Calculated properties

Task: estimate the PBEsol result for the Na<sub>3</sub>BrI<sub>2</sub>(110) surface (#139) (film thickness 6.3 Å).
Answer: surface energy σ 0.1 J m-2

Task: estimate the r2SCAN result for the Pt<sub>3</sub>Co<sub>4</sub>(100) surface (#139) (film thickness 5.3 Å) (remark: doubtful: the cells may differ in a second way, such as a distortion that only some of them made, so their differences needn't come from the stated change).
Answer: surface energy σ 1.9 J m-2

Task: estimate the r2SCAN+SOC result for the HP-SnPdLa(10-10) surface (film thickness 13.1 Å).
Answer: surface energy σ 1.1 J m-2

Task: estimate the optB88-vdW result for the ReK<sub>3</sub>H<sub>6</sub>(110) surface (#225) (film thickness 6.0 Å) (remark: doubtful: it includes the strain energy of another functional's geometry).
Answer: surface energy σ 0.5 J m-2

Q: What does PBEsol give for the AuTaHf<sub>2</sub>(110) surface (#123) (film thickness 7.1 Å)?
A: The surface energy σ is 2.1 J m-2.

Task: estimate the HSE06 result for the FeAsSe(010) surface (#14) (film thickness 11.6 Å) (remark: doubtful: it includes the strain energy of another functional's geometry).
Answer: surface energy σ 1.1 J m-2

Q: What does r2SCAN give for the (100) surface of In4GaP2As3 (C2) (14.0 Å film)?
A: The surface energy σ is 0.9 J m-2.

Task: estimate the r2SCAN result for the (010) surface of CdSbO2Cl (P21/m) (12.0 Å film).
Answer: surface energy σ 0.5 J m-2

Q: What does r2SCAN give for the NiAs-type IrSb(11-20) surface (film thickness 12.0 Å)?
A: The surface energy σ is 1.1 J m-2.

Task: estimate the MEAM (force field) result for the Co<sub>3</sub>V(311) surface (#221) (film thickness 5.2 Å).
Answer: surface energy σ 2.4 J m-2

Task: estimate the HSE06 result for the (100) surface of NiIn3 (P42/mnm) (10.1 Å film) (remark: doubtful: it includes the strain energy of another functional's geometry).
Answer: surface energy σ 0.8 J m-2

Task: estimate the PBEsol result for the PdMoV<sub>2</sub>(110) surface (#123) (film thickness 4.3 Å).
Answer: surface energy σ 2.4 J m-2

Q: What does r2SCAN+rVV10 give for the RhCr(110) surface (#123) (film thickness 9.2 Å) (remark: doubtful: it includes the strain energy of another functional's geometry)?
A: The surface energy σ is 1.9 J m-2.

Task: estimate the PBEsol result for the GaInF<sub>6</sub>(11-20) surface (#148) (film thickness 10.3 Å).
Answer: surface energy σ 0.7 J m-2

Q: What does PBEsol give for the (110) surface of W2Cr (I4/mmm) (10.8 Å film)?
A: The surface energy σ is 3.5 J m-2.

Q: What does r2SCAN give for the (010) surface of Sc2In2GaN5 (Immm) (6.8 Å film)?
A: The surface energy σ is 1.0 J m-2.